Calculated properties

r2SCAN meta-GGA gives Si on Ga's site next to Zn on Ga's site in β-Ga2O3 (space group C2/m) (charge 0, on the Ga site with 4 O at 1.84 to 1.87 Å) (remark: such values missed their lab check, which had only other elements) an initial-state Ga 2p core-level binding-energy shift relative to the perfect crystal, averaged over 2 atoms 2.9 Å from the defect center of 0.06 eV, an initial-state Ga 2p core-level shift ΔEB with respect to the perfect crystal for the atom at 3.6 Å from the defect centre of -0.08 eV, an initial-state Ga 2p core-level shift ΔEB with respect to the perfect crystal for the atom at 4.2 Å from the defect centre of 0.22 eV, a Ga 2p binding energy shift from the defect-free crystal in the initial-state approximation, for one atom 4.5 Å from the defect centre (lower value of 2 site types at this distance) of -0.26 eV and a Ga 2p BE(defective) − BE(pristine), initial state only, single atom, higher-valued of 2 kinds of site at 4.5 Å from the defect centre of 0.27 eV. PBE0-D3(BJ)/SMD//B3LYP-D4 with no outer waters gives the equilibrium in water between reactants [Ge(C2H4NO2)(OH)4]⁻ + C2H5NO2 and products [Ge(C2H4NO2)2(OH)3]⁻ + H2O (ligand, in any protonation state: glycinate) (remark: not checked against measurements, and ωB97M-V/SMD's mean absolute error on binding constants is 9.3 log units) a log10(Keq) at T = 25 °C of 0.5. harmonic transition-state theory on optB88-vdW//rev-vdW-DF2 predicts that the dissociation of adsorbed SiH2Cl2 into adsorbed SiHCl2 and adsorbed H on the Si-terminated (011) surface of PtSi (b < a < c setting) precovered with 5.1 F per nm² (lateral cell area: 1.58 nm²) (remark: the same calculation in rev-vdW-DF2 missed its lab check on clean surfaces' barriers; any barrier to entering the layer is left out) has a decadic logarithm of the reactive sticking coefficient at 300 °C in the absence of blocking by the layer of -5.4. r²SCAN+rVV10 with HSE06 band edges gives interstitial Au in zinc-blende InSb (space group F-43m) (with the pure elements as reservoirs) (remark: an unsure finite-size correction; a lower state may be missing; not checked against measurements) an energy of defect formation with the Fermi level at the gap centre of 0.93 eV and a most stable charge state with the Fermi level at midgap of 1 e. PBEsol on HSE06 geometries predicts that a Sc dopant on a Ga site paired with a Zn dopant on a Ga site in GaN (charge 0, spin 1/2, about Cs symmetry, nucleus: Sc with 4 N at 2.06 Å, part of the defect, 5.05 Å from the atom with the most spin) (remark: not checked against measurements) has a nuclear quadrupole coupling constant of ⁴⁵Sc of -4.97 MHz. DFT-LDA predicts that Pca2_1 ZrO2:Sr with 3.12% Sr on the cation sublattice and 1.56% compensating plus 1.56% uncompensated V_O on the O sublattice (fully relaxed, one Zr31SrO62 special quasirandom structure (SQS), single-domain, x_1 along the long axis and x_3 along P, with P referenced to fluorite) (remark: not checked against measurements) has an elastic modulus C44 of 81 GPa, an elastic modulus C55 of 84 GPa and an elastic modulus C66 of 112 GPa. r2SCAN meta-GGA predicts that an O atom (bonded to 3 In and 1 Zn; 3.00 Å from the defect) at interstitial H (charge +1; as a hydroxyl; nearest metals Zn at 2.5 Å, In at 2.6 Å, In at 2.7 Å, Zn at 2.9 Å and In at 3.1 Å) in amorphous In-Ga-Zn-O (In:Ga:Zn = 2:1:2) (remark: not checked against measurements; a learned potential made the glass; without the cell's charged background, about 0.2 eV higher per unit of positive charge; with the core hole its sign may differ) has an initial-state contribution to the O 1s binding energy shift from the average over O atoms in the defect-free film of -0.16 eV and an initial-state O 1s core-level binding energy shift relative to the same atom in the defect-free structure of 0.00 eV. r²SCAN ΔSCF on HSE06 geometries predicts that a Si atom (bonded to 4 O at 1.58 to 1.63 Å; 3.0 Å from the defect's centre; 2.9 Å into the amorphous SiO2 from the interface) at an O vacancy with added F (charge +1; 5.7 Å into the amorphous SiO2 from the interface) in a stack of amorphous SiO2 on amorphous InGaZnO4 (remark: atoms' shifts narrowly missed their lab check; one small model of the interface; the frozen core made Si's shifts 12% too large in test molecules) has a Si 2p XPS peak shift toward higher binding energy from the average position inside the amorphous SiO2 before the defect is introduced of -0.04 eV. HSE06 hybrid DFT gives a Si dopant on a Hf site paired with an interstitial Li atom in monoclinic HfO2 (charge 0, spin 1/2, about C1 symmetry, nucleus: O with 1 Si at 1.64 Å and 2 Hf at 2.10 to 2.19 Å, 1.64 Å from the atom with the most spin) (remark: this charge is never the stable one) a ¹⁷O principal hyperfine coupling constant (smallest in magnitude) of -46.0 MHz, a principal component of A(¹⁷O) with the second-largest magnitude of -47.3 MHz, a largest-magnitude principal value of the ¹⁷O hyperfine tensor of -74.1 MHz and an A_iso^core(¹⁷O) of 6.01 MHz. ωB97M-V/SMD//B3LYP-D4 with no outer waters predicts that [Hf(C6H5O)(OH)5]2- in aqueous media (octahedral, singlet, ligand bound by 1 phenolic O; ligand, in any protonation state: phenolate) has an IAO partial charge of Hf of 1.61 e, an intrinsic atomic orbital charge on the phenolate ligand of -0.65 e, an average OH ligand charge (IAO) of -0.59 e and a max q_IAO(H) of 0.375 e. r²SCAN+rVV10 predicts that a free-standing (100) film of 6 cation layers cut from polar orthorhombic (Pca21) ZrO2 (polar axis c, 1×2 cell, bare, doped with 2 In for Zr and 1 O vacancy per 51 Å² cell, dopants in the middle layers) (remark: not checked against measurements; the doped film is only metastable; the k-mesh can miss a band edge) has an ionisation energy I measured to the upper of the slab's two vacuum levels of 7.58 eV, an ionisation potential referenced to the lower of the two faces' vacuum levels of 7.33 eV, an EA (higher-vacuum-level surface) of 3.99 eV, an EEA on the low-vacuum-level side of the slab of 3.74 eV and a computed band gap (counting any surface states) of 3.59 eV. PBE0-D3(BJ) on r²SCAN+rVV10 geometries predicts that the reaction La-O + CH3OH → La-OCH3 + H-O of one molecule with one La-O bond in La2Si2O7 in the amorphous state (one site selected for a low-lying transition state and product, d(La–O) = 2.16 Å, ∠La–O–La = 127° and 138° involving this bond, attacked La with 6 O neighbors, leaving O with 3 La) (remark: barely checked against measurements; a learned potential made the glass; other bonds change too; probably about 0.2 eV too low, to judge by coupled cluster on molecules; the search is unsure in glasses with a metal; the attacked bond doesn't fully break) has an energy of the transition state with respect to the separated reactants (free molecule and glass) of -0.17 eV. PBEsol on r²SCAN+rVV10 geometries predicts that a w-Al0.67Sc0.33N(0001) capacitor (Pt(111) electrodes, shorted, V = 0) (8 cation planes thick, ordered alloy with zigzag chains of the rarer cation, fcc Pt strained to fit the film, abrupt single-domain model, with Nb in place of the metal of the electrode's first plane at its top interface) (remark: not checked against measurements; an electrode reconstructed) has an up-minus-down polarization difference in n-type SBH, averaged over both electrodes of 0.17 eV and a net energy change on reversing the polarization from down to up of 2.62 J/m^2. PBEsol on HSE06 geometries gives interstitial Pt in 4H-SiC (space group P63mc) (4H polytype, charge -1, spin 1/2, about C1 symmetry, nucleus: Si with 4 C at 1.79 to 1.90 Å, 2.75 Å from the atom with the most spin) (remark: the isotropic part lacks core polarization) an isotropic hyperfine constant a(²⁹Si) of -47.7 MHz and an anisotropic ²⁹Si hyperfine constant b (A∥ = a + 2b) of -0.96 MHz. r2SCAN meta-GGA predicts that the recoil ejection of SiHCl2 from the surface of Si(110) with an on-top H monolayer (one per top Si) plus an additional 2.4 HCl per nm² (surface-normal impulse toward the vacuum on all of SiHCl2, linked to the slab by 1 Si–Si bond, its Si located 1.19 Å below the uppermost atom, 1.25 nm² cell at 0 K) has a length of its Si-Si bond to the surface (before the kick) of 2.34 Å, a ⟨d(Si-Cl)⟩ within the group before the kick of 2.05 Å, a d_Si–H (intragroup, before kick) of 1.48 Å and a total Bader charge of the group before recoil of -0.31 e. r²SCAN with half a core hole gives an O atom (of a hydroxyl; neighbours Zn at 1.99 Å (which has 4 O), Zn at 2.13 Å (4 O), In at 2.29 Å (6 O); H at 0.989 Å; 0.99 Å from the defect) at interstitial H (charge +1; as a hydroxyl; nearest metals Zn at 2.5 Å, Zn at 2.5 Å, In at 2.7 Å, In at 2.9 Å and Zn at 3.1 Å) in non-crystalline In-Zn oxide of metal composition In:Zn = 1:2 (convolved with a 1 eV broadening function, energies calibrated on the observed peak of ZnO) (remark: such values missed their lab check; a learned potential made the glass; includes a lasting rearrangement of the glass) an E_onset (O K-edge, σ = 0.25 Mb) of 533.68 eV, an E_centroid (O K-edge XAS, 528–548 eV) of 539.91 eV, a position of the 1st of 3 absorption peaks at the O K edge of 535.6 eV, an O K-edge absorption peak energy (2nd of 3 peaks) of 539.4 eV and an energy of the 3rd of 3 absorption maxima at the oxygen K edge of 545.5 eV. r²SCAN on r²SCAN+rVV10 geometries predicts that a surface Al atom (bonded to F and 3 N; 1.7 Å below the adsorbate-free surface's top heavy atom) beside reacted SiMe3Cl (split into C3H9Si (on F) and Cl (on Al)) on AlN(0001) surface with three F atoms per four surface Al atoms (adsorbed at a surface density of 1.00 × 10¹⁴ per cm²) (remark: the slab has an unscreened polarization field; other products may be lower) has an Al Bader charge (ground state) of 2.43 e and an Al Bader charge (core-hole state, incl. hole charge) of 2.78 e. HSE06 hybrid DFT predicts that Sn on Ga's site with added H near the interface of amorphous SiO2 on β-Ga2O3(-201) (2.6 Å from interface 1 on the β-Ga2O3 side) (remark: one site in one model; includes a wider rearrangement of the stack; this method missed its lab check) has a defect transition energy (+2/0) measured upward from the top of the β-Ga2O3 valence band of 3.66 eV. r2SCAN meta-GGA predicts that a Sb dopant on an Al site in rhombohedral LaAlO3 (minimum-energy configuration at every charge state) (remark: rough, as the host's stress is far from linear; not checked against measurements) has a relaxation volume for q = +2, EF at the VBM of 11.9 Å3, a relaxation volume at charge +2, Fermi level at the bottom of the conduction band of 10.0 Å3, a dE_f/dε_∥ ((001) biaxial strain, tension positive, charge state +2, EF = E_VBM) of -242 meV/% and a strain sensitivity of the charged-state formation energy at the VBM, q = +2, uniaxial tensile stress along [100], signed per unit tensile strain of -54 meV/%. r²SCAN+rVV10 gives the reaction W-O + HBr → W-Br + H-O of one molecule with one W-O bond in WO3 in the amorphous state (at one 1.7 Å bond picked for a low transition state, with the attacked W bonded to 5 O, and the leaving O to 1 W, at the transition state) (remark: a learned potential made the glass; its cells are open ones, with large voids; the attacked bond doesn't fully break) a Bader charge on the attacked W atom of 3.01 e, a Bader effective charge of the departing O atom of -0.90 e, a Bader charge of the bromine from the molecule of -0.33 e and a Bader charge on the transferred H atom of 0.37 e. HSE06 on r²SCAN geometries predicts that an O atom (bonded to 2 In and 1 Zn; 3.06 Å from the defect) at an O vacancy holding two H (charge +2; as one H on metal and a hydroxyl; the missing O was bonded to 2 In and 1 Ga; nearest metals Ga at 1.8 Å, In at 2.3 Å, In at 2.4 Å, Zn at 3.4 Å and Zn at 3.7 Å) in amorphous In-Ga-Zn-O (In:Ga:Zn = 5:1:6) (remark: such values missed their lab check; a learned potential made the glass) has a C_Q (e²qQ/h) of ¹⁷O of 6.62 MHz. RPBE predicts that diffusion of hydrogen along the Σ5 (210)[001] symmetrical tilt grain boundary in body-centered cubic tungsten (remark: the same calculation in r2SCAN missed its lab check) has an Em(H_i) along [001] of 0.19 eV and an Em(H_i) along [1-20] of 0.72 eV. harmonic transition-state theory on r²SCAN+rVV10//rev-vdW-DF2 predicts that the reaction Rh(CH2CHCH2)(CO)2* → Rh(CH2CHCH2)(CO)* + CO* on Si-terminated MnP-type RhSi(011) (axes b < a < c) precovered with 12.6 Si per nm² (1.58 nm² cell) (remark: the same calculation in rev-vdW-DF2 missed its lab check on clean surfaces' barriers; the barrier may be too high, as the path starts above the reactants' lowest state; the search may have missed a lower arrangement of the layer; may be too fast, as any rise to the separated fragments isn't counted) has a log10 of the reaction probability per incident gas molecule at 300 °C of 0.0. ωB97M-V/C-PCM//B3LYP-D4 with no outer waters gives [Zr(H3SiO4)(OH)(H2O)6]^2+ + H4SiO4 <=> [Zr(H3SiO4)2(H2O)6]^2+ + H2O (aqueous) (ligand, in any protonation state: silicate) (remark: not checked against measurements, and ωB97M-V/SMD's mean absolute error on binding constants is 9.3 log units) a log10(Keq) at T = 25 °C of 3.9.